[RPBE on r2SCAN geometries] TiSi2 (space group Cmcm), dissolved Ir, rich limits set by the pure elements or spontaneous vacancies, ignoring other compounds (remark: not checked against measurements): equilibrium E_a for interstitial diffusion from the ground-state site, Ti-rich = 4.91 eV, equilibrium E_a for interstitial diffusion from the ground-state site, Si-rich = 4.22 eV
[RPBE on r2SCAN geometries] cubic HfN (space group Fm-3m, No. 225), Pd impurity, chemical potentials bounded by the elemental phases or spontaneous vacancy formation, competing compounds not considered (remark: not checked against measurements): equilibrium E_a for interstitial diffusion from the ground-state site, Hf-rich = 6.35 eV, equilibrium E_a for interstitial diffusion from the ground-state site, N-rich = 7.12 eV
[optB86b-vdW on r2SCAN geometries] RuSi (space group Pm-3m), dissolved Co, rich limits set by the pure elements or spontaneous vacancies, ignoring other compounds (remark: not checked against measurements; a structure wasn't relaxed in its final electronic state): equilibrium E_a for interstitial diffusion from the ground-state site, Ru-rich = 5.20 eV, equilibrium E_a for interstitial diffusion from the ground-state site, Si-rich = 5.80 eV
[RPBE on r2SCAN geometries] MoP (space group P-6m2), dissolved Fe, rich limits set by the pure elements or spontaneous vacancies, ignoring other compounds (remark: not checked against measurements): equilibrium E_a for interstitial diffusion from the ground-state site, Mo-rich = 3.51 eV, equilibrium E_a for interstitial diffusion from the ground-state site, P-rich = 4.76 eV
[PBEsol on r2SCAN geometries] cubic HfC (space group Fm-3m, No. 225), Ru impurity, chemical potentials bounded by the elemental phases or spontaneous vacancy formation, competing compounds not considered (remark: not checked against measurements): equilibrium E_a for interstitial diffusion from the ground-state site, Hf-rich = 6.18 eV, equilibrium E_a for interstitial diffusion from the ground-state site, C-rich = 7.40 eV
[RPBE on r2SCAN geometries] orthorhombic ZrSi2 (space group Cmcm, No. 63), Ge impurity, chemical potentials bounded by the elemental phases or spontaneous vacancy formation, competing compounds not considered (remark: not checked against measurements): equilibrium E_a for interstitial diffusion from the ground-state site, Zr-rich = 5.18 eV, equilibrium E_a for interstitial diffusion from the ground-state site, Si-rich = 4.35 eV
[RPBE on r2SCAN geometries] hexagonal TaN (space group P-62m, No. 189), Ti impurity, chemical potentials bounded by the elemental phases or spontaneous vacancy formation, competing compounds not considered (remark: not checked against measurements; may not be converged with the cell's size; this route is in doubt): equilibrium E_a for interstitial diffusion from the ground-state site, Ta-rich = 10.43 eV, equilibrium E_a for interstitial diffusion from the ground-state site, N-rich = 12.40 eV
[PBEsol on r2SCAN geometries] trigonal Ta2N (space group P-31m, No. 162), Be impurity, chemical potentials bounded by the elemental phases or spontaneous vacancy formation, competing compounds not considered (remark: not checked against measurements): equilibrium E_a for interstitial diffusion from the ground-state site, Ta-rich = 3.62 eV, equilibrium E_a for interstitial diffusion from the ground-state site, N-rich = 3.85 eV
[PBEsol on r2SCAN geometries] NbSi2 (space group P6222), dissolved Ru, rich limits set by the pure elements or spontaneous vacancies, ignoring other compounds (remark: not checked against measurements): equilibrium E_a for interstitial diffusion from the ground-state site, Nb-rich = 3.59 eV, equilibrium E_a for interstitial diffusion from the ground-state site, Si-rich = 5.57 eV
[PBEsol on r2SCAN geometries] trigonal Ta2C (space group P-3m1, No. 164), Ga impurity, chemical potentials bounded by the elemental phases or spontaneous vacancy formation, competing compounds not considered (remark: not checked against measurements): equilibrium E_a for interstitial diffusion from the ground-state site, Ta-rich = 5.43 eV, equilibrium E_a for interstitial diffusion from the ground-state site, C-rich = 6.43 eV
[optB86b-vdW on r2SCAN geometries] hexagonal WC (space group P-6m2, No. 187), Os impurity, chemical potentials bounded by the elemental phases or spontaneous vacancy formation, competing compounds not considered (remark: not checked against measurements): equilibrium E_a for interstitial diffusion from the ground-state site, W-rich = 11.52 eV, equilibrium E_a for interstitial diffusion from the ground-state site, C-rich = 12.01 eV
[PBEsol on r2SCAN geometries] trigonal V2N (space group P-31m, No. 162), Rh impurity, chemical potentials bounded by the elemental phases or spontaneous vacancy formation, competing compounds not considered (remark: not checked against measurements): equilibrium E_a for interstitial diffusion from the ground-state site, V-rich = 4.24 eV, equilibrium E_a for interstitial diffusion from the ground-state site, N-rich = 5.92 eV